Simulation summary

Within r2SCAN, CsPrCr2O8 (P-3m1) is found to have an electron effective mass in the ab plane of 1.5 m_0 and a me* along c of 4.8 m_0. SD-Li2PO2N was studied in r2SCAN, where its effective electron mass in the a direction equals 0.57 m_0, its effective electron mass in the b direction equals 0.60 m_0 and its me* along c equals 0.63 m_0. Tl2CePuS4 (P2/m) was studied in r²SCAN+rVV10, where its electron effective mass in a direction tilted 2 degrees from the a axis equals 4.0 m_0, its effective electron mass in the b direction equals 11 m_0 and its electron m* at 2° relative to the a–b plane normal equals 26 m_0. Within r2SCAN, Sr2ThH8 (Immm) is found to have an effective electron mass in the a direction of 0.46 m_0, an effective electron mass in the b direction of 0.85 m_0 and a me* along c of 9.6 m_0.